Cu3Au-type La3In; PBEsol; shear modulus G: 21 GPa; E: 54 GPa
Hf3CuO (Cmcm); r2SCAN; shear modulus G: 83 GPa; E: 214 GPa
PtSnSb (P2/m); r2SCAN; shear modulus G: 36 GPa; E: 97 GPa
GdCd5 (Cmmm); r2SCAN; shear modulus G: 24 GPa; E: 63 GPa